Calculated properties

organosilicate glass (SiCOH) with one methyl group to each Si (modelled as Si22C22O33H66), reaction Si-O + NH3 → Si-NH2 + H-O of one molecule with one Si-O bond, at one 1.62 Å bond picked as typical, with the attacked Si bonded to 3 O and 1 C, and the leaving O to 2 Si at an angle of 150° to the bond / r2SCAN+rVV10 (remark: not checked against measurements; the glass is a bond-switching model) / pre-reactive complex energy relative to the separated reactants (free molecule and empty glass) -0.22 eV
otherwise clean (10-10)-oriented Al0.5Ga0.5N surface, reaction H* + H* → H2(g) (recombinative desorption) at two bonded surface atoms (Ga-H and N-H), slab model with a 1.27 nm² lateral cell / RPBE//r2SCAN+rVV10 (remark: r2SCAN+rVV10 missed its lab check on barriers; one random arrangement of the alloy) / activation energy 2.38 eV / barrier for the back reaction of the adsorbed products 0.78 eV
layered hexagonal (held flat) Al0.67Sc0.33N with B on 8.33% of the cation sites, clamped to the wurtzite phase's (0001) plane at +3% biaxial strain, one quasi-random Al28Sc16B4N48 cell / HSE06 on r2SCAN+rVV10 geometries (remark: not checked against measurements) / ΔE relative to the wurtzite film 121.7 meV per formula unit
single Ru adatom on Co(0001) with Pt in a quarter of its top layer / RPBE (remark: the added element's arrangement is assumed) / shortest distance to an Co atom at the transition state of the lowest-barrier hop 2.27 Å / height h at the TS of the most favorable hop, above the top atom of the clean surface 1.79 Å / atoms-in-molecules (AIM) charge at the saddle point of the minimum-barrier hop 0.10 e / unsigned Hirshfeld spin moment of the adatom in the transition state for the easiest hop 2.33 μB
non-crystalline Ga-Zn oxide with Ga and Zn in a 1:5 molar ratio / DFT (r2SCAN) (remark: a learned potential made the glass) / ε∞ 3.99 / density 5.27 g/cm³
B-doped wurtzite GaN with B on 20.8% of cation sites, zero external stress, random alloy modelled by one Ga38B10N48 SQS, no domain walls / DFT (PBEsol) (remark: not checked against measurements; functionals disagree widely) / piezoelectric coefficient e33 -0.17 C m⁻²
m-HfO2(010) between two W(110) contacts (5.6 extra O/nm²), added Al atom (bonded to 6 O at 1.89 to 2.00 Å; 3.0 Å into the monoclinic HfO2(010) from the electrode's outer plane) at Al on Hf's site (3.0 Å into the monoclinic HfO2(010) from the electrode's outer plane) in a stack / PBEsol ΔSCF on r2SCAN geometries (remark: atoms' shifts narrowly missed their lab check; one small model of the interface; the oxide's binding energies are probably too high) / Fermi-level-referenced Al 2p binding energy (calibrated with one measured line) 75.14 eV
interstitial H near the interface of amorphous Al2O3 on amorphous InGaZnO4, 0.1 Å into the amorphous Al2O3 from interface 2, bonded to 1 O at charge +1, bonded to 1 Ga at charge -1, Fermi level at the VBM of amorphous InGaZnO4, against H2 molecules / HISS (remark: one site in one model; its depth differs with its charge; not checked against measurements) / E_form(q = +1) -4.10 eV